HSE06 hybrid DFT predicts that a Ge-vacancy complex ($\mathrm{Ge_{Si}}$–$\mathrm{v_{Si}}$) in Si (charge +1, spin 1/2, about Cs symmetry, nucleus: Si with 3 Si at 2.34 to 2.37 Å, 3.86 Å from the atom with the most spin, mean of 2 alike) (remark: sensitive to the k-mesh; rough, as it's sensitive to the k-mesh; the isotropic part lacks core polarization) has a weakest principal silicon-29 hyperfine coupling of -19.8 MHz, a median-magnitude eigenvalue of A(²⁹Si) of -20.8 MHz and a silicon-29 hyperfine interaction along the principal axis of strongest coupling of -26.0 MHz.